First-principles data

According to HSE06, As1 Nb1 O5 in #85 (temperature: 300) has a lattice thermal conductivity along c at 300 K by the Boltzmann equation in HSE06 of 4.45 W/(m K).

At the r2SCAN level, O22 Sn5 W8 in #176 shows a free path beyond which half of the heat is carried at 300 K by the Boltzmann equation in r2SCAN of 78.4 nm and a share of the heat-carrying phonons' scattering that is by four-phonon collisions at 300 K by the Boltzmann equation in r2SCAN of 12.2 %.

At the r2SCAN level, cubic antiperovskite MgNi3C (remark: the magnetic order is undecided) shows a magnetic moment of 0.11 μB per atom.

According to AMSET without the carriers' screening of phonons (r²SCAN's bands fitted to HSE06's, with spin-orbit coupling), Pd1 S1 Se1 in #19 has a mobility with 10¹⁹ electrons per cm³ at 600 K by AMSET of 95 cm²/(V s).

At the PBEsol+DMFT at 600 K with no U on the anions, paramagnetic, at long wavelengths level, Ba1 Mn2 O4 in #57 (double counting: following, bands: pbesol, kelvin: 600, wavelength: 633) shows a long-wave refractive index by DMFT of 2.24.

According to Boltzmann equation in r²SCAN, chalcopyrite MgGeAs2 has a share of the lattice thermal conductivity that is tunnelling between modes at 300 K by the Boltzmann equation in r2SCAN of 0.97 %, a ratio of the best direction's lattice thermal conductivity to the worst's at 300 K by the Boltzmann equation in r2SCAN of 1.12, a lattice thermal conductivity in its worst direction at 300 K by the Boltzmann equation in r2SCAN of 15.24 W/(m K), a mean width of the phonons, as a share of their frequency, at 300 K by the Boltzmann equation in r2SCAN of 0.60 % and a mean lattice thermal conductivity at 300 K by the Boltzmann equation in r2SCAN of 15.85 W/(m K).

At the time-dependent r²SCAN level, LiPdAl2 in Fm-3m shows a main peak of electron energy loss by TDDFT of 17.3 eV.

According to PBEsol, with independent particles, Hg1 Rh4 Y3 in #166 (gap: HSE06) has a thickness for an optical density of 3 at 193 nm of 49 nm, a film's refractive index n at 193 nm of 1.49 and a film's extinction coefficient k at 193 nm of 2.22.